crystal & symmetry & case & method & remark & result \\
\hline
Ag2CuTaTe4 & P-42m & (2 1 0)-oriented surface & r2SCAN+rVV10 & - & surface energy per unit area 0.6 J/m² \\
MgIn2SnN4 & I-42m & (1 1 2)-oriented surface & r2SCAN meta-GGA & may be polar & surface energy per unit area 1.6 J/m² \\
scheelite-type HfGeO4 & - & - & r2SCANh & - & magnetization M 0.0 μB per atom \\
Fe3GaSi2 & P2_12_12_1 & double counting: fixed, bands: pbesol, kelvin: 600 & PBEsol+DMFT at 600 K with a fixed double counting, paramagnetic & - & band gap of the paramagnetic state from DMFT 0.0 eV; DMFT mass enhancement 1/Z 1.80; Sommerfeld constant per formula unit calculated within DMFT 35.8 mJ/(mol K²); largest screened local moment along one axis from paramagnetic DMFT 0.65 Bohr magnetons; maximum root-mean-square z component of the instantaneous local moment in DMFT 1.78 Bohr magnetons \\
K3Cr11S18 & C2/m & - & r2SCAN meta-GGA & - & mean atomic volume 19 Å^3/atom \\
Mg14InBi & P-6m2 & (10-10)-oriented surface & r2SCAN meta-GGA & - & surface energy per unit area 0.6 J/m² \\
Dy3Co6Sn5 & Immm & - & r2SCAN meta-GGA & 4f moments left out & magnetization M 0.0 μB per atom \\
Ca2LaTaO6 & Pc & - & r2SCAN meta-GGA & - & magnetization M 0.0 μB per atom \\
Ba2Bi2O5 & P2_1/c & - & r2SCAN+rVV10 & - & formation energy from the elements -2.2 eV atom⁻¹ \\
CuInSiTe4 & I-4 & - & HSE06 hybrid DFT & - & calculated smallest valence-to-conduction band separation at the same k-point 1.86 eV; bandgap calculated with spin–orbit coupling (SOC) 1.28 eV \\
MgFeCrO4 & Imma & - & HSE06 hybrid DFT & - & calculated smallest valence-to-conduction band separation at the same k-point 2.73 eV; density 4.42 g/cm3; formation energy ΔEcp relative to the most competing phases 21 meV/atom \\
MnCo3Si4 & R3 & - & r2SCAN meta-GGA & - & formation energy from the elements -0.4 eV atom⁻¹ \\